compound & symmetry & case & theory & result \\
\hline
InGaNSb & Pmc21 & +2% uniaxial strain along [001] & r2SCAN & largest Sb–ligand distance in the first coordination shell 2.860 Å; avg. transverse strain ε$_{T}$ -0.569 % \\
orthorhombic Sb$_{2}$Se$_{3}$ & Pnma & -1.5% biaxial strain in the (100) plane & r2SCAN+D3(BJ) & largest Sb–ligand distance in the first coordination shell 2.992 Å; (100) out-of-plane strain 1.614 % \\
ordered Sb$_{2}$Se$_{0.5}$Te$_{2.5}$ & Cm & at 1 GPa & r2SCAN+D3(BJ) & largest Sb–ligand distance in the first coordination shell 3.293 Å; relative volume change -4.459 % \\
Ag4Cu5Sn2Sb & Cm & -3% biaxial strain in the (001) plane & PBEsol & largest Sb–ligand distance in the first coordination shell 2.887 Å; (001) out-of-plane strain 4.610 % \\
CrSb$_{2}$ & Fdd2 & +1.5% biaxial strain in the (010) plane & PBE & largest Sb–ligand distance in the first coordination shell 2.918 Å; (010) out-of-plane strain -0.729 % \\
ordered Ga$_{0.25}$In$_{0.75}$Sb & Amm2 & +2.4% uniaxial strain along [010] & PBEsol & largest Sb–ligand distance in the first coordination shell 2.854 Å; avg. transverse strain ε$_{T}$ -0.655 % \\
SbSI & Pnma & +1% biaxial strain in the (001) plane & PBE+D3(BJ) & largest Sb–ligand distance in the first coordination shell 2.695 Å; (001) out-of-plane strain -0.810 % \\
SbFeO$_{2}$F$_{2}$ & C2/c & at 8 GPa & r2SCAN & largest Sb–ligand distance in the first coordination shell 2.152 Å; relative volume change -9.116 % \\
CoCuInSb & Pmn2$_{1}$ & +2.4% biaxial strain in the (001) plane & PBE & largest Sb–ligand distance in the first coordination shell 2.754 Å; (001) out-of-plane strain -2.248 % \\
BiSbSe$_{2}$I$_{2}$ & Pmn2$_{1}$ & - & PBE+D3(BJ) & largest Sb–ligand distance in the first coordination shell 2.784 Å \\
ordered Ga$_{0.5}$Al$_{0.5}$As$_{0.5}$Sb$_{0.5}$ & Pmm2 & - & PBEsol & largest Sb–ligand distance in the first coordination shell 2.631 Å \\
NaSb & P21/c & +3% uniaxial strain along [100] & PBE & largest Sb–ligand distance in the first coordination shell 3.475 Å; avg. transverse strain ε$_{T}$ -0.971 % \\
Au$_{4}$In$_{7}$Sb & Amm2 & at 3 GPa & PBEsol & largest Sb–ligand distance in the first coordination shell 2.820 Å; relative volume change -3.602 % \\
ordered Ga$_{0.6}$Al$_{0.4}$As$_{0.2}$Sb$_{0.8}$ & Imm2 & - & PBEsol & largest Sb–ligand distance in the first coordination shell 2.655 Å \\
La$_{2}$Au$_{3}$Sb & Pmm2 & - & PBE & largest Sb–ligand distance in the first coordination shell 2.787 Å \\
KSbSe$_{2}$ & P2/c & +3% uniaxial strain along [001] & PBE & largest Sb–ligand distance in the first coordination shell 2.967 Å; avg. transverse strain ε$_{T}$ -0.809 % \\
TaSbO$_{5}$ & Cmcm & at 6 GPa & PBE & largest Sb–ligand distance in the first coordination shell 1.920 Å; relative volume change -8.380 % \\
ordered Ba$_{0.5}$Ca$_{0.5}$Sb$_{2}$ & Pm & -3% biaxial strain in the (100) plane & PBEsol & largest Sb–ligand distance in the first coordination shell 3.554 Å; (100) out-of-plane strain 3.168 % \\
BiSbSe$_{3}$ & Cc & -2% biaxial strain in the (100) plane & PBE & largest Sb–ligand distance in the first coordination shell 2.738 Å; (100) out-of-plane strain 2.215 % \\
AgCu$_{5}$Sb$_{2}$ & Amm2 & -1% biaxial strain in the (001) plane & PBE & largest Sb–ligand distance in the first coordination shell 3.320 Å; (001) out-of-plane strain 1.696 % \\
LiSbSe2 & Cm & -3% biaxial strain in the (001) plane & LDA & largest Sb–ligand distance in the first coordination shell 3.221 Å; (001) out-of-plane strain 1.827 % \\
In4B4As3Sb5 & Pmm2 & -1.5% uniaxial strain along [100] & r2SCAN & largest Sb–ligand distance in the first coordination shell 2.361 Å; avg. transverse strain ε$_{T}$ 0.444 % \\
SbNbO4 & Pna21 & +0.5% biaxial strain in the (001) plane & r2SCAN & largest Sb–ligand distance in the first coordination shell 2.568 Å \\
Ga$_{3}$PAsSb & Imm2 & +1.2% uniaxial strain along [001] & PBEsol & largest Sb–ligand distance in the first coordination shell 2.595 Å; avg. transverse strain ε$_{T}$ -0.362 % \\